First-principles data

Compound & Symmetry & Theory & Result \\
\hline
tetragonal MoMgSr₂O₆ & - & r²SCAN & in-plane (ab) hole effective mass 3.2 mₑ; hole mass parallel to the c-axis 1.4 mₑ \\
NpLiICl₄ & C2/m & r²SCAN+rVV10 & hole mass along the b-axis 3.8 mₑ; a-axis hole effective mass 3.9 mₑ \\
CrCuO₄ & C2/c & r²SCAN & effective hole mass along a direction tilted 2° from the normal to the a–b plane 1.7 mₑ; hole mass along the b-axis 8.4 mₑ; hole eff. mass (2° from a) 14 mₑ \\
ErMnO3 & Pnma & r²SCAN+U & hole mass along the b-axis 1.8 mₑ; a-axis hole effective mass 2.6 mₑ; hole mass parallel to the c-axis 4.7 mₑ \\
PbLi₂Na₂O₄ & C2/m & r²SCAN & hole effective mass perpendicular to the ab plane 2.1 mₑ; hole mass along the b-axis 3.6 mₑ; a-axis hole effective mass 18 mₑ \\
CoFr₂S₂ & Ibam & r²SCAN+rVV10 & hole mass parallel to the c-axis 2.0 mₑ; hole mass along the b-axis 5.9 mₑ; a-axis hole effective mass 12 mₑ \\
La2InSbO7 & Imma & r²SCAN & a-axis hole effective mass 0.68 mₑ; hole mass along the b-axis 1.6 mₑ; hole mass parallel to the c-axis 3.2 mₑ \\
C₁₀H₈MnO₆ & C2/c & r²SCAN+rVV10 & hole eff. mass (17° from a) 35 mₑ \\
InMg₂NaF₈ & Cmmm & r²SCAN & hole mass along the b-axis 8.6 mₑ; a-axis hole effective mass 23 mₑ \\
AcSm₂Cs₃Se₆ & C2/m & r²SCAN+rVV10 & a-axis hole effective mass 0.68 mₑ; hole mass along the b-axis 0.70 mₑ; hole effective mass perpendicular to the ab plane 3.6 mₑ \\
Sr4O(SeO3)Se2 & Pm & r²SCAN & a-axis hole effective mass 0.36 mₑ; hole mass along the b-axis 8.1 mₑ; hole effective mass perpendicular to the ab plane 38 mₑ \\
RhZnSr₂O₆ & I4/m & r²SCAN & in-plane (ab) hole effective mass 2.4 mₑ; hole mass parallel to the c-axis 2.8 mₑ \\
CoTl₃Rb₃Br₈ & R3̄m & r²SCAN+U+rVV10 & in-plane (ab) hole effective mass 2.9 mₑ; hole mass parallel to the c-axis 0.99 mₑ \\
Ca3VCl8 & R-3m & r²SCAN+U+rVV10 & in-plane (ab) hole effective mass 25 mₑ; hole mass parallel to the c-axis 39 mₑ \\
BaGaIrO6 & P312 & r²SCAN & in-plane (ab) hole effective mass 4.7 mₑ; hole mass parallel to the c-axis 17 mₑ \\
Ru₃Ba₂O₈ & C2/m & r²SCAN & hole mass parallel to the c-axis 4.4 mₑ; hole mass along the b-axis 9.5 mₑ \\
Tl₅I₃Br₂ & C2/m & r²SCAN+rVV10 & hole mass along the b-axis 0.40 mₑ; effective hole mass along a direction tilted 6° from the c axis 0.44 mₑ; hole effective mass at 6° from the normal to the bc plane 0.45 mₑ \\
ZrY₂K₂Se₆ & C2/m & r²SCAN+rVV10 & hole mass along the b-axis 0.43 mₑ; a-axis hole effective mass 0.48 mₑ; hole effective mass perpendicular to the ab plane 8.7 mₑ \\
LiBaYO3 & Cmcm & r²SCAN & a-axis hole effective mass 1.9 mₑ; hole mass along the b-axis 2.4 mₑ; hole mass parallel to the c-axis 3.7 mₑ \\
Al3Sn(BO3)4 & R32 & r²SCAN & in-plane (ab) hole effective mass 7.8 mₑ; hole mass parallel to the c-axis 9.9 mₑ \\
ZnAu₂S₄O₁₆ & Fdd2 & r²SCAN & a-axis hole effective mass 8.5 mₑ; hole mass parallel to the c-axis 15 mₑ; hole mass along the b-axis 30 mₑ \\
RbAgNpSe3 & Cmcm & r²SCAN+rVV10 & hole mass parallel to the c-axis 1.0 mₑ; a-axis hole effective mass 1.1 mₑ \\
YRaKB₆O₁₂ & R3 & r²SCAN & in-plane (ab) hole effective mass 7.0 mₑ; hole mass parallel to the c-axis 37 mₑ \\
C₁₂H₁₈ClNO₂ & P2₁ & r²SCAN+rVV10 & hole mass along the b-axis 1.1 mₑ \\
Cu₂NaTeCl₈ & P1̄ & r²SCAN+rVV10 & m_h* at 5° from [111] 0.61 mₑ; m_h* at 15° from [11̄1̄] 3.7 mₑ; m_h* at 16° from [011̄] 15 mₑ \\
wollastonite-1A (CaSiO₃) & - & r²SCAN & effective hole mass along a direction tilted 15° from the c axis 6.1 mₑ; m_h* (16° from b*) 12 mₑ \\
SrGaF5 & C2/c & r²SCAN & hole eff. mass (8° from a) 9.1 mₑ; hole mass along the b-axis 17 mₑ; effective hole mass along a direction tilted 8° from the normal to the a–b plane 44 mₑ \\
VCeCsS₄ & P2₁/m & r²SCAN+rVV10 & a-axis hole effective mass 0.67 mₑ; hole mass along the b-axis 17 mₑ \\
GaLi₃P₂ & Ibam & r²SCAN & hole mass parallel to the c-axis 0.38 mₑ; a-axis hole effective mass 0.57 mₑ; hole mass along the b-axis 1.1 mₑ \\
SrAl4Sb2O12 & I4/m & r²SCAN & in-plane (ab) hole effective mass 1.8 mₑ; hole mass parallel to the c-axis 2.4 mₑ \\
TiYCsS₄ & P2₁/m & r²SCAN+rVV10 & hole mass along the b-axis 0.55 mₑ; hole eff. mass (7° from a) 4.5 mₑ; effective hole mass along a direction tilted 7° from the normal to the a–b plane 23 mₑ \\
Rb₂Cs₃Cl₃F₂ & I4/mmm & r²SCAN+rVV10 & in-plane (ab) hole effective mass 2.6 mₑ \\